DFT results

The reaction BCl3(g) + H* → BCl2* + HCl(g) (exchange with a surface group; the two bonds swap partners) at a surface Si atom on H-terminated Si(001)-(2×1) (slab model with a 2.36 nm² lateral cell) was studied in transition-state theory on RPBE//r²SCAN+rVV10 (remark: not checked against measurements), where its log10 of the rate of crossing the barrier in s⁻¹ (from the gas at 1 Torr, per free site, 400 °C) equals -12.6, its log10 of the rate of crossing the barrier in s⁻¹ (from the gas at 1 Torr, per free site, 600 °C) equals -9.1, its log10 of the rate of crossing the barrier in s⁻¹ (from the gas at 1 Torr, per free site, 800 °C) equals -6.9 and its log10 of the rate of crossing the barrier in s⁻¹ (from the gas at 1 Torr, per free site, 1000 °C) equals -5.3. The reaction O-Hf(C5H5)2Cl* + H2O → O-Hf(C5H5)2(OH)* + HCl (co-reactant's ligand exchange; following O-H* + HfCp2Cl2 → O-Hf(C5H5)2Cl* + HCl; the grafted Hf is bonded to one O of the surface) on α-cristobalite SiO2(101) with 4.9 single silanols per nm² (1.63 nm² cell) was studied in transition-state theory on HSE06-D3(BJ)//r²SCAN+rVV10 (remark: r2SCAN+rVV10 missed its lab check on barriers; a higher saddle may lie on the way; the products lie above the transition state), where its log10 of the rate of crossing the barrier in s⁻¹ (from the gas at 1 Torr, per free site, 100 °C) equals -4.0, its log10 of the rate of crossing the barrier in s⁻¹ (from the gas at 1 Torr, per free site, 200 °C) equals -2.8, its log10 of the rate of crossing the barrier in s⁻¹ (from the gas at 1 Torr, per free site, 300 °C) equals -2.0, its log10 of the rate of crossing the barrier in s⁻¹ (from the gas at 1 Torr, per free site, 400 °C) equals -1.5, its log10 of the rate constant of crossing the barrier in s⁻¹ (from the adsorbed state, 100 °C) equals -1.5 and its log10 of the rate constant of crossing the barrier in s⁻¹ (from the adsorbed state, 200 °C) equals 1.5. Within transition-state theory on HSE06-D3(BJ)//r²SCAN+rVV10 with a ωB97M-V cluster correction, the etch step (*GeH)(*Si)2SiH + H2O(g) → (*Si)2SiH(OH) + *GeH2 (H2O breaking the Si-Ge dimer bond) on (2×1)-reconstructed Si₀.₅Ge₀.₅(100) surface with each dimer atom terminated by one hydrogen atom (Si site with initial bond lengths Si–H 1.49 Å, Si–Si 2.35 and 2.36 Å, Si–Ge 2.46 Å, cleavage of the 2.46 Å bond, 1.22 nm² surface cell) (remark: r2SCAN+rVV10 missed its lab check on barriers; one random arrangement of the alloy) is found to have a log10 of the rate of crossing the barrier in s⁻¹ (from the gas at 1 Torr, per free site, 25 °C) of -15.4, a log10 of the rate of crossing the barrier in s⁻¹ (from the gas at 1 Torr, per free site, 250 °C) of -7.6, a log10 of the rate of crossing the barrier in s⁻¹ (from the gas at 1 Torr, per free site, 600 °C) of -3.3, a log10 of the rate constant of crossing the barrier in s⁻¹ (from the adsorbed state, 25 °C) of -9.3 and a log10 of the rate constant of crossing the barrier in s⁻¹ (from the adsorbed state, 250 °C) of -0.6. Within transition-state theory on rev-vdW-DF2//r²SCAN+rVV10, the reaction Si3H8(g) → SiH(SiH3)2* + H* (dissociative adsorption) at neighbouring atoms of two dimers in one row (bare Ge and bare Ge) on clean Ge(001)-2x1 (slab model with a 2.56 nm² lateral cell) (remark: r2SCAN+rVV10 missed its lab check on barriers) is found to have a log10 of the rate of crossing the barrier in s⁻¹ (from the gas at 1 Torr, per free site, 300 °C) of 0.4, a log10 of the rate of crossing the barrier in s⁻¹ (from the gas at 1 Torr, per free site, 400 °C) of 0.4, a log10 of the rate of crossing the barrier in s⁻¹ (from the gas at 1 Torr, per free site, 500 °C) of 0.4, a log10 of the rate constant of crossing the barrier in s⁻¹ (from the adsorbed state, 300 °C) of 7.6, a log10 of the rate constant of crossing the barrier in s⁻¹ (from the adsorbed state, 400 °C) of 8.3 and a log10 of the rate constant of crossing the barrier in s⁻¹ (from the adsorbed state, 500 °C) of 8.8.